Formula & Symmetry & System & Method & Remark & Result \\
\hline
the reaction Ti(CH3CH(CH2)CH3)Br3* + H* → TiBr3* + CH3CH(CH3)CH3* on Al-terminated γ-TiAl(110) & - & - & optB88-vdW//rev-vdW-DF2 & the same calculation in rev-vdW-DF2 missed its lab check; a much lower path may exist & ΔE‡ from the separately adsorbed reactants 1.28 eV \\
substitution of Si by Cl at the coincidence interface formed by the Si-terminated (111) surface of CoSi$_{2}$ and the (0001) surface of Ti & - & interfacial solute density of one atom per 0.86 nm², 7:12 surface cells in coincidence at 10.9°, titanium layer strained by -2.2% and -2.2% & DFT-r2SCAN & not checked against measurements; an idealized interface, with no sites tried inside the Ti; the partner has distorted; the host has moments that may be an artifact; the interface was relaxed in a higher electronic state; the solute relaxes over 1 Å off that site & solute binding energy at the most stable site relative to a substitutional site in bulk CoSi$_{2}$, negative if bound -2.30 eV \\
dissociative electron capture by gaseous CFBrI to give CFI⁻ and atomic bromine & - & - & ωB97M-V//ωB97X-D3(BJ) & not checked against measurements & thermochemical threshold at 0 K 0.38 eV \\
Si (elemental silicon) & Fd-3m, cubic & ordered alloy with Ge on 1 of 8 Si sites, neutral Si$_{7}$Ge supercell, space group P-43m, (111)[11-2] shear, all other stress components relaxed & DFT-r2SCAN & - & strain perpendicular to the slip plane at a shear strain of 42% -1.8 %; strain perpendicular to the slip plane at a shear strain of 45.5% -2.6 % \\
bare TiN(100) slab & - & reaction [C4H10O3P]* + Ru(PhEt)(Et-chd) → [C4H10O3P]Ru(PhEt)* + Et-chd (Ru(PhEt)(Et-chd) = (1-ethyl-1,4-cyclohexadiene)(ethylbenzene)ruthenium) at a full inhibitor layer of butylphosphonic acid (bound by BuPO3H2 → PC4H10O3* + ½ H2; 5.6 per nm²), A = 1.78 nm² per cell & optB88-vdW//r2SCAN+rVV10 & not checked against measurements; from a constrained structure, not a true saddle; its electronic state is in doubt & surface reaction barrier starting from the adsorbed state 8.95 eV \\
reaction MoCl$_{4}$(g) + e⁻ → MoCl$_{3}$⁺(g) + Cl(g) + 2e⁻ & - & - & r2SCAN-D4//ωB97X-D3(BJ) & not checked against measurements & thermochemical threshold at 0 K 12.43 eV \\
pair of neutral Zr and Ba atoms in vacuum & - & different orbitals for different spins, lowest state found & scalar-relativistic r2SCAN & - & number of spin-up minus spin-down electrons with the atoms 1.5 Å apart 4; number of spin-up minus spin-down electrons with the atoms 1.6 Å apart 4; number of spin-up minus spin-down electrons with the atoms 1.8 Å apart 4; number of spin-up minus spin-down electrons with the atoms 2 Å apart 4; number of spin-up minus spin-down electrons with the atoms 2.2 Å apart 6; number of spin-up minus spin-down electrons with the atoms 2.4 Å apart 6 \\
the gas-phase ligand exchange Pt(MeCp)(CH3)3 + Zn(C2H5)2 → Pt(C2H5)(MeCp)(CH3)2 + Zn(C2H5)(CH3) & - & - & ωB97X-D3(BJ) & - & new Pt–C bond length in the first product 2.05 Å; Mayer bond order (MBO) of the newly formed Pt–C bond in the first product 0.92; Hirshfeld partial charge on the Pt atom of the first product 0.49 e; d(Zn–C) of the new bond in the second product 1.94 Å; Mayer's bond order for the new zinc-carbon bond in the second-listed product 1.01; charge on the zinc centre in the second product by Hirshfeld partitioning 0.48 e \\
amorphous InGaZnO4 & - & In atom (bonded to 5 O and 1 H; to 6 O without the defect; 1.94 Å from the defect) at an O vacancy holding one H (charge +1; as H on metal; the missing O was bonded to 3 In and 1 Zn; nearest metals Zn at 2.1 Å, In at 2.1 Å, In at 2.6 Å, In at 2.8 Å and Ga at 3.0 Å) & HSE06 on r2SCAN geometries & such values missed their lab check, which had only other elements; a learned potential made the glass; the structure isn't a minimum in HSE06 & ¹¹⁵In C_Q -247 MHz \\
oxygen vacancy (V_O) close to the interface between amorphous Al$_{2}$O$_{3}$ and amorphous In$_{3}$GaZn$_{2}$O$_{8}$ & - & 6.6 Å into the amorphous In3GaZn2O8 from interface 2, total charge +2, reaction: H in the O vacancy + H on a nearby anion → the vacancy + H2 & HISS + transition-state theory with a kT/h prefactor & one path at one site in one model; not checked against measurements & log10 k$_{f}$ (k$_{f}$ in s⁻¹, ZPE-corrected) at 125 °C -4.5; log10 k$_{f}$ (k$_{f}$ in s⁻¹, ZPE-corrected) at 400 °C 2.8 \\
β-phase Si$_{3}$N$_{4}$(0001) covered by 6.0 OH and 6.0 NH per nm² & - & reaction Ru(cymene)(chd) → Ru(cymene)* + chd (Ru(cymene)(chd) = (1,3-cyclohexadiene)(p-cymene)ruthenium), A = 1.50 nm², P = 10 Pa & transition-state theory on optB88-vdW//r2SCAN+rVV10 & r2SCAN+rVV10 missed its lab check on sticking probabilities; a lower path may exist; from a constrained structure, not a true saddle; the slab has a lower form; with estimated vibrations & log10 of the net turnover frequency in s⁻¹ at 150 °C, neglecting competing reactions -28.1; log10 of the net turnover frequency in s⁻¹ at 250 °C, neglecting competing reactions -22.9; log10 of the net turnover frequency in s⁻¹ at 350 °C, neglecting competing reactions -19.4; log10 of the net turnover frequency in s⁻¹ at 450 °C, neglecting competing reactions -16.9 \\
polar orthorhombic (Pca21) ZrO2 with La on 6.25% of the cation sites, Ce on 3.12% of the cation sites and compensating vacancies on 1.56% of the O sites & - & stress-free, one quasi-random Zr29La2CeO63 cell, lowest unconstrained path found for polarization reversal in 32 formula units & r2SCAN+rVV10 & not checked against measurements; the saddle is unconfirmed & polarisation switching barrier 26.5 meV per formula unit \\
B2 CuPd & Pm-3m, cubic & structure optimized with r2SCAN & DFT-r2SCAN & - & ρλ at constant λ 9.82 ×10⁻¹⁶ Ω m² \\
F at the Σ19 (116)[1-10] symmetric tilt grain boundary in bcc Mo & - & interstitial, 1.63 solute atoms per nm² & DFT-r2SCAN & - & shortest F-Mo contact 2.21 Å; Bader charge of the F solute -0.83 e; grain boundary expansion relative to the clean boundary, measured along the boundary normal 0.08 Å \\
the reactant complex of the gas-phase protolysis ScCl3 + (CH3)2NNH2 → Sc(CH3N(CH3)NH)Cl2 + HCl & - & singlet & ωB97X-D3(BJ) & - & hydrogen–chlorine distance for the bond that the reaction forms 2.79 Å; H–Cl Mayer BO (bond made in the reaction) 0.02 \\
an isolated pair of neutral Si and Ti atoms & - & lowest electronic state found, spin-unrestricted & scalar-relativistic r2SCAN & - & expectation value of the total spin-squared operator S² at r = 1.6 Å 2.01; expectation value of the total spin-squared operator S² at r = 1.8 Å 2.02; expectation value of the total spin-squared operator S² at r = 2 Å 2.15 \\
gaseous Zn2(S2CNEt2)2(Et)2 in the saturated vapor over solid Zn2(S2CNEt2)2(Et)2 & - & molecular crystal, space group P21/c, 2 formula units per primitive cell & rev-vdW-DF2 & this method missed its lab check on differences between like compounds; melting and decomposition are ignored; this method overstates metal-organics' vapor pressures, on average over tenfold; this functional's sublimation energies depend on the pseudopotentials & mole fraction x at the 1 Torr vapor-pressure temperature 2.3e-05 \\
cubic Re$_{3}$As$_{7}$ & Im-3m, cubic & structure optimized with r2SCAN & r2SCAN + Boltzmann transport with a constant relaxation time & this method missed its lab check on Hall coefficients for a constant mean free path; the mean Hall coefficient's sign depends on the scattering that is assumed & initial slope dρ_H/dB of the ordinary Hall resistivity at 295 K (negative if electron-like) -7.02 ×10⁻¹⁰ m³/C \\
initially bare Ge(100), with buckled dimers (p(2×2)), after adsorbing 3.1 HF per nm² & - & removal of one surface atom as GeF2(g), 1.28 nm² cell & rev-vdW-DF2//r2SCAN+rVV10 & not checked against measurements; an upper bound & removal energy at the easiest site found, with any ligands taken from the surface 2.51 eV \\
4H-carborundum & - & pair made of a substitutional oxygen impurity at the carbon site and a substitutional oxygen impurity at the carbon site, charge-state-specific ground-state geometry & DFT-HSE06 & a charge isn't stable at this strain; not checked against measurements & defect level E(0/-1) − E$_{v}$, (001) biaxial strain of +2% 3.066 eV; thermodynamic transition level (0/-1) relative to the valence band maximum, uniaxial stress along [100] giving -1% strain, energetically preferred orientation 3.109 eV; thermodynamic transition level (0/-1) relative to the valence band maximum, uniaxial stress along [100] giving +1% strain, energetically preferred orientation 3.184 eV \\
a-SiCN:H (39 at.% H, Si$_{36}$N$_{22}$C$_{28}$H$_{54}$) & - & one H2O molecule, min.-energy site, 1 cell, d(center–nearest atom) = 1.84 Å in pristine glass, min. contact d(O···H) = 1.83 Å & PBE0-D3(BJ) on r2SCAN+rVV10 geometries & not checked against measurements; the glass is a bond-switching model; for the intact gas, which may also react with the glass & dissolution energy (referenced to the free gas, negative if favorable) -0.64 eV \\
Hf(OiPr)4 adsorbed on hydroxylated anatase TiO2(001), with 4.7 terminal OH per nm² & - & coverage 0.39 per nm², intact & RPBE-D3//r2SCAN+rVV10 & not checked against measurements; distant slab atoms move, so it may depend on the cell's size; the real surface's reconstruction is left out; counts from the monomer, though the vapour can be largely dimers & ΔE$_{ads}$ (negative means binding) -1.67 eV \\
amorphous InGaZnO_x (In/Ga/Zn molar ratio 2/1/1) & - & Zn atom (neighbours O at 1.94, 1.94, 2.00 and 2.00 Å; nearest metal Ga at 3.02 Å), defect-free, melt-quenched sample 1 & LAK ΔSCF on r2SCAN geometries & not checked against measurements; a learned potential made the glass & Zn 2p XPS binding energy shift vs. the mean over Zn atoms in the defect-free film -0.46 eV \\
HfO$_{2}$ (amorphous, 6.7 surface OH per nm²) & - & C atom (bonded to 2 H and 2 C; one of 2 alike) of intact adsorbed trimethyl(pyrrolidino)silane, adsorbed at an areal density of 0.84/nm² & r2SCAN+rVV10 & one small patch, and a learned potential made the glass & d_C-H 1.09 Å; smallest bonded C–C distance 1.54 Å; longest C–C bond length 1.55 Å; vertical position with respect to the top non-H surface atom prior to adsorption -0.2 Å \\